compound; space group; system; theory; volume [Å³ per atom]
CuAg5As2S8; C2; at 0.5 GPa; r²SCAN; 21.6
RuPd₄PtSi₃ (ruthenium palladium platinum silicide); Amm2; -; MACE-MPA-0 (machine-learned potential); 14.3
H6InGaN2F6; Cm; +2% biaxial strain in the (001) plane; PBEsol; 10.1
HfTiCo₂B₆ (hafnium titanium cobalt boride); C2/m; at 10 GPa; r²SCAN; 8.3